the reaction Ir(hfac)(CO)2* → Ir(hfac)(CO)* + CO* on Ir(211) precovered with 7.7 NH per nm², 1.82 nm² cell, hfac: hexafluoroacetylacetonate by rev-vdW-DF2 → Ir-C distance in the transition state (breaking bond) 2.31 Å, magnitude of the transition state's imaginary frequency (rigid slab) 28 cm-1, net Bader charge on the adsorbate in the transition state -0.54 e, zero-point correction to the forward barrier -0.03 eV
the reaction Ir(C2H4)2(Cp)* → Ir(C2H4)2* + (Cp)* on Si-terminated IrSi(011) (axes b < a < c) by rev-vdW-DF2 (remark: the barrier may be far too high, as the path may not begin at the reactant's lowest pose; DFT didn't follow the whole path) → Ir-C distance in the transition state (breaking bond) 2.23 Å, magnitude of the transition state's imaginary frequency (rigid slab) 27 cm-1, net Bader charge on the adsorbate in the transition state -0.86 e, zero-point correction to the forward barrier -0.05 eV